Simulation summary

wurtzite indium antimonide by HSE06 with spin-orbit coupling → computed bandgap 0.10 eV; vs measured: InSb (sphalerite, F-43m): band gap 0.17 eV (300 K, direct)
calcium tellurite (P21) by DFT-HSE06 → computed bandgap 4.42 eV
Rb2CuTaS4 (Fddd), start: r²SCAN by GW (G0W0 from r2SCAN) → computed bandgap 3.75 eV
PdGeTe4 (P2/m) by HSE06 with spin-orbit coupling → computed bandgap 0.00 eV
Ta4FeCu (P4/mcc) by DFT-r2SCAN → computed bandgap 0.00 eV
BaLaTe4 (C2/m) by DFT-HSE06 → computed bandgap 0.00 eV
HgZnS2 (R3m) by HSE06+D3 → computed bandgap 1.49 eV
GST124 (R3m) by DFT-HSE06 → computed bandgap 0.21 eV
La12Bi3SbO28 (C2/m) by r2SCANh → computed bandgap 2.89 eV
La12Ag3MgGe4S28 (P3) by r2SCANh → computed bandgap 0.66 eV
barium zinc niobate (Cmmm) by DD-r2SCANH with spin-orbit coupling → computed bandgap 3.89 eV
Ba3SrNb2O9 (P63/m) by DFT-HSE06 → computed bandgap 5.32 eV
CrVS3 (R-3) by DFT-r2SCAN → computed bandgap 0.10 eV
Hg4MnGa2Te8 (I-4m2) by DFT-HSE06 → computed bandgap 1.14 eV
indium gallium zinc oxide (C2/m) by DFT-HSE06 → computed bandgap 3.05 eV; vs measured: ZnInGaO4 (R-3m): band gap 3.5 eV (single crystal)
Zn16PtSi15O48 (P1) by DFT-r2SCAN → computed bandgap 1.33 eV
InGaSnO5 (Pnma) by DFT-HSE06 → computed bandgap 3.08 eV
PbDy4Te3 (Cmmm) by DFT-HSE06 (remark: 4f levels left out) → computed bandgap 0.00 eV
calcite-type scandium borate (R-3c) by DFT-HSE06 → computed bandgap 6.30 eV
Ba3Mg2Bi4 (C2/m) by DFT-HSE06 → computed bandgap 0.00 eV
Ba2LuSbO6 (Fm-3m) by DFT-HSE06 → computed bandgap 5.50 eV
Hf3PtN (Cmcm) by DFT-HSE06 → computed bandgap 0.00 eV
GdScO3 (Pnma) by DFT-HSE06 → computed bandgap 6.22 eV
In5SnSb3Te (P1), start: HSE06 by GW (G0W0 from HSE06) → computed bandgap 0.27 eV